First-principles data

A surface Ir atom (bonded to 9 Ir, and to Zn of the adsorbate; level with the adsorbate-free surface's top heavy atom; one of 3 alike) beside reacted ZnEt2 (split into C2H5Zn (on Ir) and C2H5 (on Ir)) on bare (111)-oriented iridium surface (surface coverage 0.98 nm⁻²) was studied in r²SCAN+rVV10 (remark: other products may be lower), where its d_min(Ir–Ir) equals 2.69 angstrom, its maximum Ir–Ir bond length equals 2.75 angstrom and its d(Ir–Zn_ads) equals 2.58 angstrom.